crystal	system	theory	remark	result
neutral loss of O from rearranged gaseous SeO<sub>2</sub>Br⁺ yielding the fragment ion SeOBr⁺	-	ωB97M-V//ωB97X-D3(BJ)	not checked against measurements	dissociation energy at 0 K 2.83 eV
second intermediate in the aqueous cleavage of the Si-Si bond of Si(OSiH3)(SiH3)(OH)-SiH3 (a cluster model of silicon with oxygen) by water	3 further explicit waters, in pure water, associative path; at this point: with the bond broken and a new group on the center	B3LYP-D4/C-PCM	-	Si-Si distance (bond to the leaving group) 4.142 Å
Ti(NH<sub>2</sub>)F* → Ti(NH<sub>2</sub>)* + F* on N/Ti-terminated TiN(100)	-	rev-vdW-DF2	this method missed its lab check	activation barrier from the adsorbed reactant 1.94 eV
Hf<sub>0.5</sub>Zr<sub>0.5</sub>O<sub>2</sub> (polar orthorhombic Pca2₁) doped with Sc on 6.25% of the cation sublattice and charge-balanced by vacancies on 1.56% of O sites	(001) film, ε<sub>xx</sub> = ε<sub>yy</sub> = +2%, single SQS cell (Hf<sub>15</sub>Zr<sub>15</sub>Sc<sub>2</sub>O<sub>63</sub>)	PBEsol	not checked against measurements	computed band gap (counting any defect levels) 3.5 eV
CH3N(CH)CH3 adsorbed on Al-terminated Al3Ti(110)	-	RPBE//rev-vdW-DF2	the same calculation in rev-vdW-DF2 missed its lab check	formation energy (against CH4(g), NH3(g) and H2(g)) 4.25 eV
the gas-phase reaction Cu2(Me-amd)2 → 2 Cu(Me-amd)	Me-amd: N,N'-dimethylacetamidinate	ωB97M-V//PBE0-D3(BJ)	not checked against measurements; unsure, as CCSD(T) disagrees	dissociation enthalpy at 298 K 397.0 kJ/mol
antipolar orthorhombic (Pbca) HfO<sub>2</sub> doped with 6.25 cat.% Sn	σ = 0, single SQS configuration, Hf<sub>30</sub>Sn<sub>2</sub>O<sub>64</sub>	LDA	not checked against measurements	shortest edge of the pseudocubic cell 4.950 Å; middle edge of the pseudocubic cell 5.003 Å; longest edge of the pseudocubic cell 5.176 Å
CCC* + C* formation from the star isomer of C4* on the (0001) surface of ruthenium	star-C4: three bare carbon atoms around a fourth	harmonic transition-state theory on r2SCAN+rVV10//rev-vdW-DF2	the same calculation in rev-vdW-DF2 missed its lab check on barriers	log10 of the forward rate constant in s⁻¹ (200 °C) 6.4; log10 of the forward rate constant in s⁻¹ (300 °C) 7.6; log10 of the forward rate constant in s⁻¹ (400 °C) 8.5; log10 of the backward rate constant in s⁻¹ (300 °C, per site at unit coverages) -0.5
substrate-free HfO<sub>2</sub> film 6 cation layers thick, cut parallel to the (-111) plane of the monoclinic P21/c crystal	bare, doped with 1 Ti for Hf per 44 Å² cell, dopants in the second cation layer	LDA on r2SCAN+rVV10 geometries	the same calculation in r2SCAN+rVV10 missed its lab check	segregation energy from the film's middle (negative if favorable) -0.003 eV per Ti
non-crystalline In–Ga–Zn oxide with [In]:[Ga]:[Zn] = 1:1:2	O atom (bonded to 1 Ga and 2 Zn; 3.46 Å from the defect) at interstitial H (charge +1; as a hydroxyl; nearest metals Zn at 2.3 Å, Ga at 2.4 Å, Ga at 2.7 Å, Zn at 2.9 Å and Zn at 3.1 Å)	r2SCAN	such values missed their lab check; a learned potential made the glass; includes a lasting rearrangement of the glass; the sign means little, as η is near 1	quadrupole coupling C_Q of ¹⁷O -3.18 MHz; field-gradient asymmetry η 0.91
Al(CH<sub>3</sub>)<sub>3</sub> adsorbate on Al<sub>3</sub>Ta(110), Al-terminated	-	rev-vdW-DF2	some starts fell apart, so it may be short-lived	shortest bond from adsorbate Al to surface Al 2.63 Å; shortest bond from adsorbate Al to surface Ta 2.87 Å; shortest bond from adsorbate C to surface Al 2.21 Å; longest Al-C bond length within the adsorbate 2.21 Å
hydroxylated MgO(111), with 13.1 bridging OH per nm²	band of the O-H stretch of OH bonded to three Mg (4 modes per cell) at the reacting site before the step O-H* + SiMe3(NMe2) → O-SiMe3* + HNMe2, simulation cell of 0.9 nm²	PBEsol	such values missed their lab check in r2SCAN+rVV10	harmonic wavenumber (intensity-weighted mean) 3821 cm-1
InP(100)-(2×2), ending in P dimers with one H each	etch step *In + *PH2 + HF(g) → *In-F + PH3(g) (HF turning PH2 into PH3; once the site has reacted with 1 HF), 1.39 nm² cell	rev-vdW-DF2//r2SCAN+rVV10	not checked against measurements; a better way to the gas may need less; a spin crossing wasn't calculated	overall barrier (largest rise from any state to a later one, desorption included) 2.25 eV
isolated neutral F–Ne atom pair	lowest state found, classical two-body scattering using the repulsive portion of V(R), COM collision energy	scalar-relativistic r2SCAN	not checked against measurements	momentum-transfer cross section (at 100 eV) 1.62 Å²; momentum-transfer cross section (at 300 eV) 0.862 Å²; momentum-transfer cross section (at 1000 eV) 0.382 Å²; momentum-transfer cross section (at 3000 eV) 0.143 Å²
isolated neutral As–Nb atom pair	lowest electronic state found, positive when Nb carries the partial positive charge	scalar-relativistic r2SCAN	-	dipole moment (0.7 Å apart) 3.26 D; dipole moment (0.8 Å apart) 3.33 D; dipole moment (0.9 Å apart) 3.10 D; dipole moment (1 Å apart) 2.71 D; dipole moment (1.1 Å apart) 0.11 D; dipole moment (1.2 Å apart) 0.87 D
amorphous In-Ga-Zn oxide (In:Ga:Zn = 2:1:1)	O atom (bonded to 1 In and 2 Ga at 1.84 to 2.31 Å), defect-free, quenched sample 5	r2SCAN with semicore states	such values missed their lab check; a learned potential made the glass	quadrupole coupling C_Q of ¹⁷O 4.33 MHz